LaPPt in P-6m2
functional: r2SCAN meta-GGA
ΔE_f: -1.55 eV per atom

Co2FeNPt in P4/mmm
functional: r2SCAN+rVV10
ΔE_f: -0.18 eV per atom

NaRhSSe in R3m
functional: r2SCAN meta-GGA
ΔE_f: -0.87 eV per atom

CMoTi in Pmn21
functional: DFT-LDA
ΔE_f: -0.55 eV per atom